Computed values

[r2SCAN on HSE06 geometries] hexagonal La2O3 in P-3m1, Sb on La's site, charge +1, spin 1/2, about C3v symmetry, nucleus: La with 7 O at 2.38 to 2.78 Å, 5.3 Å from the atom with the most spin, mean of 3 alike (remark: this charge is never the stable one; the isotropic part lacks core polarization): A_iso(¹³⁹La) = 7.88 MHz, anisotropic ¹³⁹La hyperfine coupling constant b (A∥ = a + 2b) = 0.26 MHz